SiBr$_{4}$(ads) → SiBr$_{3}$(ads) + Br(ads) on Si-terminated tetragonal MoSi$_{2}$(112) by rev-vdW-DF2 (remark: not checked against measurements) → ΔE$_{rxn}$ (species adsorbed separately) -1.61 eV